First-principles data

aqueous cleavage of the Si-O bond of Si(C3H7)(OH)2-OSiH3 (a cluster model of a low-k film or a silane's monolayer) by HF with H3O⁺, associative mechanism, 3 additional explicit waters, preformed etchant complex at 1 mol/L by LC-ωPBE-D3(BJ)/SMD//B3LYP-D4 (remark: this method missed its lab check) → maximum Gibbs energy rise from the reactants or any minimum to a later transition state at 25 °C 72.3 kJ/mol, lg(k/s⁻¹) per bond from Eyring theory at 25 °C and c(preassociated etchant) = 1 mol/L 0.1
HfO$_{2}$ (polar orthorhombic Pca2₁) doped with Lu on 12.5% of the cation sublattice and charge-balanced by vacancies on 3.12% of O sites, σ = 0, Hf$_{28}$Lu$_{4}$O$_{62}$ SQS (one configuration), homogeneous P reversal through Pbcm, O anions traversing the metal planes by r²SCAN+rVV10 (remark: not checked against measurements) → activation barrier for ferroelectric switching 203.8 meV per formula unit, total energy change on polarization reversal with the dopant configuration frozen 15.3 meV per formula unit, ferroelectric polarization P$_{s}$ along c, half of the total reversal 2P_s 70.1 μC cm⁻²
bare Ru(0001), Cl atom (bonded to 3 Ru of the surface) of the adsorbed product of the step HfCl4 → HfCl3* + Cl*, coverage 0.99 per nm² by RPBE ΔSCF on r²SCAN+rVV10 geometries (remark: its lab check passed, but had no case like this; the product may have lower forms) → Cl 2p3/2 binding energy (referenced to the Fermi level, calibrated to one measured line) 198.92 eV
stepped (000$\bar{1}$) surface of 4H-SiC (bilayer step height), all other surface sites capped by H, reaction SiH2Cl* + H* → SiH2* + HCl(g) (elimination from an adsorbed fragment; the group's Cl leaves with the other site's H, and its Si atom bonds to that site) at an atom of a step's edge and the lower terrace's nearest (Si-SiH2Cl and C-H), 2.62 nm² surface cell by ωB97M-V//r²SCAN+rVV10 with a CCSD(T) cluster correction (remark: not checked against measurements) → ΔE$_{rxn}$ (separated products) 1.74 eV, reaction energy to the adsorbed products, before desorption 1.47 eV, ΔE$_{des}$ of the gaseous product 0.27 eV
the aqueous oxidation of the Si-Ge bond of SiF3-GeH3 (a cluster model of SiGe) by HO2⁻, 3 further explicit waters, etchant at 1 mol/L, multistep oxidation by PBE0-D3(BJ)/SMD//B3LYP-D4 (remark: this method missed its lab check; the change with temperature is unreliable; ωB97M-V's barriers for Ge and SiGe are far above those from measured etch rates) → log10 of the reaction rate per bond in 1/s from the Eyring equation at 80 °C with 1 M etchant 8.2
H at the position of one O atom in amorphous Al$_{2}$O$_{3}$ between Ru(0001) electrodes, interface 1, 1.1 Å from the electrode's outermost plane, site bonded to 2 Al and 1 Ru, 10.5×10¹³ /cm² by PBEsol (remark: one site in one model; the defect moves or rebonds away from this site; not checked against measurements) → E$_{f}$ at the electrode's E$_{F}$ (H$_{2}$ and O$_{2}$ molecule references) 2.96 eV
oxidative addition RhH(CO)$_{3}$(g) + NH$_{3}$(g) → RhH$_{2}$(NH$_{2}$)(CO)$_{3}$(g) by PBE0-D3(BJ)//ωB97X-D3(BJ) (remark: the same calculation in ωB97M-V missed its lab check on activation energies) → Δ‡H at 298 K (singlet PES, referenced to separated reactants) 150.6 kJ/mol
In$_{2}$O$_{3}$ with an amorphous structure, O vacancy (charge +1; the missing O was bonded to 4 In; nearest metals In at 2.0 Å, In at 2.3 Å, In at 2.4 Å, In at 2.8 Å and In at 4.0 Å) by HSE06 on r²SCAN geometries (remark: not checked against measurements; a learned potential made the glass; it may ionize in a larger cell; this form is never the stable one in HSE06) → square root of the second central moment of the full EPR spectrum due to In, Ga and H hyperfine interactions 370.7 mT, standard deviation of the complete electron paramagnetic resonance line shape from hyperfine coupling to all indium, gallium and hydrogen nuclei but the single largest contributor 40.0 mT, spin participation number divided by the number of atoms in the cell (N ≈ 180) 0.041
gas-phase reaction Ru(MeCp)(dmpd) → Ru(MeCp) + dmpd, dmpd: 2,4-dimethylpentadienyl by a collision-limit estimate on CCSD(T)//PBE0-D3(BJ) (remark: not checked against measurements) → upper-limit estimate of log10(k$_{∞}$ / s⁻¹) at T = 200 °C -38.0, upper-limit estimate of log10(k$_{∞}$ / s⁻¹) at T = 300 °C -27.7, upper-limit estimate of log10(k$_{∞}$ / s⁻¹) at T = 400 °C -20.4
indium zinc oxide (amorphous, 5 In per 1 Zn), In atom (bonded to 6 O at 2.08 to 2.33 Å), no defects, quench #1 by r2SCAN (remark: such values missed their lab check, which had only other elements; a learned potential made the glass) → ¹¹⁵In nuclear quadrupole coupling constant (C_Q) 174 MHz, EFG tensor asymmetry 0.39
HNMe2 adsorbed on fluorinated anatase TiO2(101), with 5.2 terminal F and 5.2 bridging F per nm², non-dissociative adsorption, θ = 0.86 nm⁻² by r²SCAN+rVV10 (remark: not checked against measurements) → E$_{ads}$ (negative for stable adsorption) -0.90 eV
removal of one neutral chlorine atom from gaseous CH$_{2}$Cl⁻ to leave CH$_{2}$⁻ by ωB97M-V//ωB97X-D3(BJ) (remark: not checked against measurements) → dissociation energy at 0 K 4.11 eV